Computed values

Task: estimate the PBEsol ΔSCF on HSE06 geometries result for a Hf atom (bonded to 5 O at 1.94 to 2.19 Å and 1 F at 2.33 Å; bonded to the added F; 1.4 Å into the amorphous HfO2 from the interface) at an O vacancy with added F (charge +1; 0.1 Å into the amorphous HfO2 from the interface) in a stack of amorphous HfO2 on amorphous SiO2 (remark: atoms' shifts narrowly missed their lab check; one small model of the interface; the frozen core made Hf's shifts 21% too large in test molecules).
Answer: Hf 4f binding energy shift with respect to the same atom without the defect 0.49 eV, Hf 4f core-level shift in the initial-state approximation, with respect to the same atom in the absence of the defect 0.49 eV and Hf 4f chemical shift due to final-state effects, relative to the same atom in the defect-free system 0.00 eV

Task: estimate the PBEsol ΔSCF on r²SCAN geometries result for S on O's site next to interstitial H in monoclinic HfO2 (space group P21/c) (charge -1, on the O site with 3 Hf at 2.04 to 2.14 Å, atom: Hf with 1 H at 1.91 Å, 6 O at 2.04 to 2.38 Å and 1 S at 2.38 Å, 1.9 Å from the defect) (remark: such values missed their lab check, which had only other elements; the frozen core may make Hf's shifts 10 to 20% too large).
Answer: E_B(Hf 4f) − E_B(Hf 4f, perfect crystal) -0.98 eV